Computed values

Crystal & Symmetry & Case & Method & Result \\
\hline
MgZnTe₂ & No. 156 & - & DFT (LDA) & lowest ω_opt(Γ) (< 0 if imaginary) 35.78 cm⁻¹ \\
HfSiO4 & Cmmm & +2.4% biaxial strain in the (001) plane & PET-MAD-S 1.6 (machine-learned potential) & lowest ω_opt(Γ) (< 0 if imaginary) 168.6 cm⁻¹ \\
AlB2-type scandium diboride & - & +2% uniaxial strain parallel to [11-20] & RPBE & lowest ω_opt(Γ) (< 0 if imaginary) 390.6 cm⁻¹ \\
CdI2 & - & sheet, -3% biaxial strain in its plane & DFT-PBEsol & lowest ω_opt(Γ) (< 0 if imaginary) 52.37 cm⁻¹ \\
Cd₂STe & No. 156 & ε_biax = +1% in the (0001) plane & Stillinger-Weber (force field) & lowest ω_opt(Γ) (< 0 if imaginary) 71.90 cm⁻¹ \\
CaCdSn₂ & No. 123 & ε_biax = -1.2% in the (001) plane & PET-OMat-S (machine-learned potential) & lowest ω_opt(Γ) (< 0 if imaginary) 56.30 cm⁻¹ \\
InGa3P4 & R3m & +1.5% biaxial strain in the (0001) plane & DFT-PBEsol & lowest ω_opt(Γ) (< 0 if imaginary) 52.16 cm⁻¹ \\
Au₂AgCu & No. 225 & - & EAM (force field) & lowest ω_opt(Γ) (< 0 if imaginary) 91.59 cm⁻¹ \\
SnSiO₄ & No. 65 & +6.75% shear deformation between [001] and [010] & DFT-r2SCAN & lowest ω_opt(Γ) (< 0 if imaginary) 148.1 cm⁻¹; average high-frequency dielectric constant 3.752; direction-averaged n(0) 1.937 \\
SnGeSiO₆ & No. 3 & - & CHGNet 0.3.0 (machine-learned potential) & lowest ω_opt(Γ) (< 0 if imaginary) -78.87 cm⁻¹ \\
Ag₄Bi₃Sb & No. 187 & - & MACE-MPA-0 (machine-learned potential) & lowest ω_opt(Γ) (< 0 if imaginary) 33.60 cm⁻¹ \\
Pb₂SSe & No. 123 & +1% uniaxial strain parallel to [001] & DFT-PBEsol & lowest ω_opt(Γ) (< 0 if imaginary) -31.96 cm⁻¹ \\
Ni₃Sb & No. 221 & - & DFT (LDA) & lowest ω_opt(Γ) (< 0 if imaginary) 145.7 cm⁻¹ \\
rubidium cadmium fluoride & No. 221 & - & DFT-PBE & lowest ω_opt(Γ) (< 0 if imaginary) 56.44 cm⁻¹; average high-frequency dielectric constant 2.388; direction-averaged n(0) 1.545; optical birefringence (extraordinary minus ordinary) 0.000 \\
Sr2CaO3 & P-3m1 & +2.4% biaxial strain in the (0001) plane & SevenNet-0 (machine-learned potential) & lowest ω_opt(Γ) (< 0 if imaginary) 88.21 cm⁻¹ \\
VCo₂Pb & No. 225 & - & DFT-PBE & lowest ω_opt(Γ) (< 0 if imaginary) 168.2 cm⁻¹ \\